Computed values

VMgO3 (Pnma, No. 62); spin-polarised G0W0 from HSE06 (with r2SCAN+U's spin-orbit coupling added); splitting of the conduction edge between the spins by G0W0 from HSE06 with spin-orbit coupling 0.00 eV; band gap by G0W0 from HSE06 with spin-orbit coupling 1.95 eV; margin from the conduction edge up to the lowest empty d level by G0W0 from HSE06 with spin-orbit coupling 0.00 eV
MgV2O4 (I41/a); spin-polarised G0W0 from HSE06 (with PBEsol+U's spin-orbit coupling added); splitting of the conduction edge between the spins by G0W0 from HSE06 with spin-orbit coupling 0.00 eV; band gap by G0W0 from HSE06 with spin-orbit coupling 3.25 eV; margin from the conduction edge up to the lowest empty d level by G0W0 from HSE06 with spin-orbit coupling 0.00 eV
Ba2MnO4 (I4/mmm); spin-polarised G0W0 from HSE06 (with PBEsol+U's spin-orbit coupling added); splitting of the conduction edge between the spins by G0W0 from HSE06 with spin-orbit coupling 0.00 eV; band gap by G0W0 from HSE06 with spin-orbit coupling 2.52 eV; margin from the conduction edge up to the lowest empty d level by G0W0 from HSE06 with spin-orbit coupling 0.00 eV
wolframite-type MoMnO4; spin-polarised G0W0 from HSE06 (with r2SCAN+U's spin-orbit coupling added); splitting of the conduction edge between the spins by G0W0 from HSE06 with spin-orbit coupling 0.00 eV; band gap by G0W0 from HSE06 with spin-orbit coupling 2.85 eV; margin from the conduction edge up to the lowest empty d level by G0W0 from HSE06 with spin-orbit coupling 0.00 eV
Ti4O5 (I4/m); spin-polarised G0W0 from HSE06 (with PBEsol+U's spin-orbit coupling added); splitting of the conduction edge between the spins by G0W0 from HSE06 with spin-orbit coupling 0.00 eV; band gap by G0W0 from HSE06 with spin-orbit coupling 0.63 eV; margin from the conduction edge up to the lowest empty d level by G0W0 from HSE06 with spin-orbit coupling 0.00 eV
Ge2MoO6 (C2/c, No. 15); spin-polarised G0W0 from HSE06 (with r2SCAN+U's spin-orbit coupling added); splitting of the conduction edge between the spins by G0W0 from HSE06 with spin-orbit coupling 0.75 eV; band gap by G0W0 from HSE06 with spin-orbit coupling 2.63 eV; margin from the conduction edge up to the lowest empty d level by G0W0 from HSE06 with spin-orbit coupling 0.00 eV
V3Ca2O8 (C2/m, No. 12); spin-polarised G0W0 from HSE06 (with r2SCAN+U's spin-orbit coupling added); splitting of the conduction edge between the spins by G0W0 from HSE06 with spin-orbit coupling 0.50 eV; band gap by G0W0 from HSE06 with spin-orbit coupling 2.85 eV; margin from the conduction edge up to the lowest empty d level by G0W0 from HSE06 with spin-orbit coupling 0.00 eV
VIn3O6 (R-3, No. 148); spin-polarised G0W0 from HSE06 (with r2SCAN+U's spin-orbit coupling added); splitting of the conduction edge between the spins by G0W0 from HSE06 with spin-orbit coupling 0.09 eV; band gap by G0W0 from HSE06 with spin-orbit coupling 1.93 eV; margin from the conduction edge up to the lowest empty d level by G0W0 from HSE06 with spin-orbit coupling 1.39 eV